In5/H-Si(111), with one H on every top Si atom, best structure from the search, no reaction with the substrate by rev-vdW-DF2 (remark: the same calculation in r2SCAN+rVV10 missed its lab check; a larger cell may hold a lower, longer shape; rests on an intact structure that is metastable against reacting with the surface) -> binding energy per atom against isolated adatoms (positive if bound) 0.72 eV, energy to detach one atom as an isolated adatom 0.96 eV, binding energy per atom against free atoms (positive if bound) 1.51 eV, energy to split into adsorbed clusters of 3 and 2 atoms 1.93 eV
Ir_4 cluster on a 1T-PtSe2 monolayer, best structure from the search, no reaction with the substrate by HSE06+D3(BJ)//r2SCAN+rVV10 (remark: the same calculation in r2SCAN+rVV10 missed its lab check; a much lower form may have been missed; rests on an intact structure that is metastable against reacting with the surface; the program warned about an electronic state) -> binding energy per atom against isolated adatoms (positive if bound) 1.66 eV, binding energy per atom against free atoms (positive if bound) 4.22 eV, energy to split into adsorbed clusters of 2 and 2 atoms 3.29 eV
clean W-terminated WC(0001) surface with an adsorbed Ag_6 cluster, best structure from the search, no reaction with the substrate by r2SCAN+rVV10 (remark: this method missed its lab check; a larger cell may hold a lower, longer shape) -> binding energy per atom against isolated adatoms (positive if bound) 0.06 eV, energy to detach one atom as an isolated adatom 0.15 eV, energy per atom relative to the bulk metal 0.00 eV, binding energy per atom against free atoms (positive if bound) 3.17 eV, energy to split into adsorbed clusters of 4 and 2 atoms 0.39 eV, energy to split into adsorbed clusters of 3 and 3 atoms 0.42 eV
a 2-atom Pt cluster on monolayer WS2, lowest form found, unreacted with the surface by DFT-PBEsol (remark: the same calculation in r2SCAN+rVV10 missed its lab check) -> binding energy per atom against isolated adatoms (positive if bound) 0.16 eV, energy to detach one atom as an isolated adatom 0.31 eV, energy per atom relative to the bulk metal 2.93 eV
a 4-atom Sn cluster on hydroxylated α-Al2O3(0001), with 15.3 bridging OH per nm², lowest form found, unreacted with the surface by rev-vdW-DF2 (remark: the same calculation in r2SCAN+rVV10 missed its lab check; may include a change of the surface itself) -> binding energy per atom against isolated adatoms (positive if bound) 1.37 eV, energy to detach one atom as an isolated adatom 2.65 eV, energy to split into adsorbed clusters of 2 and 2 atoms 2.19 eV
W_2 cluster on 1L-MoTe2, best structure from the search, no reaction with the substrate by r2SCAN+rVV10 (remark: this method missed its lab check; an atom lies within the surface; includes the cost of raising sunken adatoms to the surface; rests on an intact structure that is metastable against reacting with the surface) -> binding energy per atom against isolated adatoms (positive if bound) -2.09 eV, energy to detach one atom as an isolated adatom -4.18 eV
2-atom Ag cluster on Ru(0001), with a full layer of H in fcc hollows, best structure from the search, no reaction with the substrate by RPBE (remark: the same calculation in r2SCAN+rVV10 missed its lab check) -> binding energy per atom against isolated adatoms (positive if bound) 0.06 eV, energy to detach one atom as an isolated adatom 0.13 eV, energy per atom relative to the bulk metal 0.84 eV, binding energy per atom against free atoms (positive if bound) 1.18 eV
a 6-atom Pt cluster on Ta(110), lowest form found, unreacted with the surface by DFT-PBEsol (remark: the same calculation in r2SCAN+rVV10 missed its lab check) -> binding energy per atom against isolated adatoms (positive if bound) 0.04 eV, energy to detach one atom as an isolated adatom 0.09 eV, energy per atom relative to the bulk metal -1.28 eV, energy to split into adsorbed clusters of 4 and 2 atoms 0.24 eV, energy to split into adsorbed clusters of 3 and 3 atoms 0.30 eV